{"compound": "(0001) face of beta-Si3N4 bearing 6.0 fluorine atoms and 6.0 NH per square nanometer", "system": "ligand transfer F* + GeCl4 → Cl* + GeFCl3, which hands Cl to a top Si atom (originally bonded to 3 N and 1 F), 1.50 nm² supercell", "method": "r2SCAN+rVV10", "length of the Cl–Si bond formed in the reaction, in the product geometry [Å]": 2.07}